DFT results

Al/Rh-terminated RhAl(110) with adsorbed CH3CCH | RPBE//rev-vdW-DF2 (remark: the same calculation in rev-vdW-DF2 missed its lab check) | adsorption energy, with more negative values meaning stronger binding -1.45 eV | formation energy with CH4(g) and H2(g) as reference states 3.52 eV
Ni adatom on Ni/Si-terminated fluorite NiSi2(110), ideal cut | r2SCAN + transition-state theory with r2SCAN vibrations (remark: this method missed its lab check on pure metals' adatoms; which defect holds an off-stoichiometry is unsure; a lower path may exist; this ideal face wouldn't be stable in equilibrium) | log10 of the surface mass-transport diffusivity δD (cm³/s) at 100 °C across [-110], stoichiometric crystal -47.9 | log10 of the surface mass-transport diffusivity δD (cm³/s) at 300 °C across [-110], stoichiometric crystal -33.6 | log10 of the surface mass-transport diffusivity δD (cm³/s) at 400 °C across [-110], stoichiometric crystal -29.7
non-crystalline In–Ga–Zn oxide with [In]:[Ga]:[Zn] = 3:1:2, In atom (bonded to 6 O; 2.61 Å from the defect) at interstitial H (charge +1; as a hydroxyl; nearest metals In at 2.6 Å, In at 2.6 Å, In at 2.7 Å, In at 3.1 Å and In at 3.3 Å) | HSE06 on r2SCAN geometries (remark: such values missed their lab check, which had only other elements; a learned potential made the glass) | ¹¹⁵In nuclear quadrupole coupling constant (C_Q) 191 MHz
tetragonal (P42/nmc) Hf0.5Zr0.5O2 with Sc on 12.5% of the cation sites and Ta on 12.5% of the cation sites, stress-free, one quasi-random Hf12Zr12Sc4Ta4O64 cell | HSE06 on r2SCAN+rVV10 geometries (remark: not checked against measurements) | highest occupied energy level vs. that of the polar Pca2_1 polymorph, aligned on the anions -0.17 eV | E_CBM − E_CBM(polar Pca21 phase), aligned at the anions 0.17 eV
monoclinic (P21/c) HfO2 with Al on 6.25% of the cation sites and compensating vacancies on 1.56% of the O sites, clamped to the polar phase's (001) plane at -2% biaxial strain, in its own lowest orientation, one quasi-random Hf30Al2O63 cell | PBEsol (remark: not checked against measurements) | energy referenced to the polar Pca21 film -46.2 meV per formula unit
Cu(111) (clean surface), reaction Hf(OiPr)4 → Hf(OiPr)3* + OiPr* (Hf(OiPr)4 = tetraisopropoxohafnium) at a full inhibitor layer of acetylacetone (enol) (bound by Hacac → C5H7O2* + ½ H2; 2.7 per nm²), less one molecule per cell,, 1.48 nm² cell, gas at 10 Pa | transition-state theory on r2SCAN+rVV10 (remark: not checked against measurements; a product has no bond to the surface, and might desorb; from a constrained structure, not a true saddle; the inhibitors move aside, over an unknown barrier; the product can fall back, so it assumes a further step that takes 1 s; with estimated vibrations) | log10 of the net turnover frequency in s⁻¹ at 150 °C, neglecting competing reactions -0.4 | log10 of the net turnover frequency in s⁻¹ at 250 °C, neglecting competing reactions -1.1 | log10 of the net turnover frequency in s⁻¹ at 350 °C, neglecting competing reactions -2.5
atomic H adsorbed on amorphous Ta2O5 with 4.7 OH per nm², coverage 0.79 per nm² | rev-vdW-DF2//r2SCAN+rVV10 (remark: not checked against measurements; one small patch, and a learned potential made the glass; the surface is metastable, as it has a lower form) | E_ad (negative values indicate attraction to the surface) -1.71 eV | adsorption energy relative to ½ H2 0.72 eV
β-Si3N4(0001) with 6.0 NH2 and 6.0 NH per nm², etch step (*N)2(*NH)Si(OH) + HF(g) → (*N)2(*NH)SiF + H2O(g) (HF replacing OH), 1.50 nm² cell | r2SCAN+rVV10 | zero-point energy correction to the barrier relative to the adsorbed reactant 0.02 eV | ΔZPE (separated reactants → TS) 0.10 eV | change in zero-point energy upon adsorption, before reaction 0.07 eV | ΔE_ZPE (separated reactants → separated products) 0.00 eV
hydroxylated alpha-Al2O3 (0001) carrying 15.3 × 10¹⁴ bridging OH/cm², band of the C-H stretch of CH3 bonded to O (one mode per cell) at the reacting site after the step O-H* + Hf(MeCp)2Me(OMe) → O-Hf(MeCp)2(OMe)* + CH4, 1.4 nm² cell | rev-vdW-DF2 (remark: such values missed their lab check in r2SCAN+rVV10; the product may have lower forms) | harmonic vibrational frequency 2919 cm^-1
low quartz (silicon dioxide), V_Si-V_O associate, charge -1, spin 1/2, about C1 symmetry, nucleus: O with 2 Si at 1.60 to 1.65 Å, 5.05 Å from the atom with the most spin | DD-PBE0 on HSE06 geometries | ¹⁷O A_iso -11.5 MHz | ¹⁷O axial hyperfine parameter b with A∥ = a + 2b -2.99 MHz | eQV_zz/h at the ¹⁷O nucleus -6.10 MHz | Voronoi atomic spin population ρ 0.015 electrons
amorphous ternary oxide containing indium and zinc in a mole ratio of 1 to 3, O atom (neighbours Zn at 1.94 Å (which has 4 O), Zn at 2.02 Å (5 O), Zn at 2.03 Å (4 O), Zn at 2.07 Å (4 O)), defect-free, quenched sample 2 | LAK ΔSCF on r2SCAN geometries (remark: not checked against measurements; a learned potential made the glass) | ΔBE(O 1s) relative to the O mean in the defect-free film 0.39 eV
V_S near the a-HfO2/1L-MoS2 interface, 1.5 Å into the monolayer MoS2 from interface 1, total charge 0, reaction: the S vacancy + H2 → 2 H on its cations | HSE06+D3(BJ) (remark: one path at one site in one model; not checked against measurements) | relative energy of the initial state (zero: separated neutral site and H2 gas molecule) 0.09 eV | final-state energy, E_FS, with the bare neutral site and H2 in the gas phase as the energy zero -0.59 eV